Calculated properties

Formula  Symmetry  Functional  Remark  Formation energy per atom [eV per atom]
CaCu4In  No. 216  WC  -  -0.19
Sr4TeSI2  No. 10  optB88-vdW  -  -1.73
V4SiGe3  R3  LDA  doubtful: it includes the strain energy of another functional's geometry  -0.36
NaMgAs  No. 187  PBEsol  -  -0.41
Ti3CuRh2  No. 123  vdW-DF-cx  doubtful: it includes the strain energy of another functional's geometry  -0.54
HfPt5Al4  P4/mmm  vdW-DF2  -  -0.91
ordered Ba0.5Sr0.5La2MgO5  No. 97  r²SCAN  -  -3.29
CaMg3C4N8  No. 166  PBEsol  -  -0.74
Sc3Ru2Ga  No. 123  PET-OMat-S (machine-learned potential)  -  -0.62
Cs4Mg2Cd2As3P  Fmm2  r²SCAN  -  -0.68
LaAgNiZn  No. 160  PET-OMat-S (machine-learned potential)  -  -0.28
TiAlSe  P4/nmm  RPA@r²SCAN  doubtful: it includes the strain energy of another functional's geometry  -0.71
Pd2GeO6  No. 12  r²SCAN  doubtful: it includes the strain energy of another functional's geometry  -0.89
LuSi2TaO8  No. 82  LDA  doubtful: it includes the strain energy of another functional's geometry  -3.35
Rb2InBiBr4Cl2  No. 1  r²SCAN  -  -1.48
Cs2HfF6  No. 225  PBEsol  -  -3.47